{"formula": "monoclinic Rb3CeAc2S6", "sg": "C2/m", "xc": "r2SCAN+rVV10", "square root of the per-axis mean-square displacement (MSD) of Rb at 0 K [Å]": 0.052, "square root of the per-axis mean-square displacement (MSD) of Ce at 0 K [Å]": 0.037, "square root of the per-axis mean-square displacement (MSD) of Ac at 0 K [Å]": 0.033, "square root of the per-axis mean-square displacement (MSD) of S at 0 K [Å]": 0.055}
{"formula": "RbLiLa2Se4", "sg": "Cmcm", "xc": "r2SCAN+rVV10", "square root of the per-axis mean-square displacement (MSD) of Rb at 0 K [Å]": 0.055, "square root of the per-axis mean-square displacement (MSD) of Li at 0 K [Å]": 0.088, "square root of the per-axis mean-square displacement (MSD) of La at 0 K [Å]": 0.037, "square root of the per-axis mean-square displacement (MSD) of Se at 0 K [Å]": 0.046}
{"formula": "orthorhombic Li2PdP2O7", "sg": "Imma", "xc": "r2SCAN", "square root of the per-axis mean-square displacement (MSD) of Li at 0 K [Å]": 0.088, "square root of the per-axis mean-square displacement (MSD) of Pd at 0 K [Å]": 0.038, "square root of the per-axis mean-square displacement (MSD) of P at 0 K [Å]": 0.043, "square root of the per-axis mean-square displacement (MSD) of O at 0 K [Å]": 0.058}
{"formula": "α-Mg4B2S6O25", "xc": "r2SCAN", "square root of the per-axis mean-square displacement (MSD) of Mg at 0 K [Å]": 0.052, "square root of the per-axis mean-square displacement (MSD) of B at 0 K [Å]": 0.052, "square root of the per-axis mean-square displacement (MSD) of S at 0 K [Å]": 0.040, "square root of the per-axis mean-square displacement (MSD) of O at 0 K [Å]": 0.060}
{"formula": "rhombohedral ordered BiSbTe1.5Se1.5", "sg": "R3m", "xc": "r2SCAN+rVV10", "square root of the per-axis mean-square displacement (MSD) of Bi at 0 K [Å]": 0.038, "square root of the per-axis mean-square displacement (MSD) of Sb at 0 K [Å]": 0.044, "square root of the per-axis mean-square displacement (MSD) of Te at 0 K [Å]": 0.041, "square root of the per-axis mean-square displacement (MSD) of Se at 0 K [Å]": 0.046}
{"formula": "hexagonal Eu4OBr6", "sg": "P6_3mc", "xc": "r2SCAN+rVV10", "square root of the per-axis mean-square displacement (MSD) of Eu at 0 K [Å]": 0.041, "square root of the per-axis mean-square displacement (MSD) of O at 0 K [Å]": 0.059, "square root of the per-axis mean-square displacement (MSD) of Br at 0 K [Å]": 0.050}
{"formula": "monoclinic Ba6ZnRu2O12", "sg": "C2/m", "xc": "r2SCAN", "square root of the per-axis mean-square displacement (MSD) of Ba at 0 K [Å]": 0.036, "square root of the per-axis mean-square displacement (MSD) of Zn at 0 K [Å]": 0.043, "square root of the per-axis mean-square displacement (MSD) of Ru at 0 K [Å]": 0.030, "square root of the per-axis mean-square displacement (MSD) of O at 0 K [Å]": 0.060}
{"formula": "rhombohedral Ba3In(BO3)3", "sg": "R-3", "xc": "r2SCAN", "square root of the per-axis mean-square displacement (MSD) of Ba at 0 K [Å]": 0.036, "square root of the per-axis mean-square displacement (MSD) of In at 0 K [Å]": 0.033, "square root of the per-axis mean-square displacement (MSD) of B at 0 K [Å]": 0.053, "square root of the per-axis mean-square displacement (MSD) of O at 0 K [Å]": 0.060}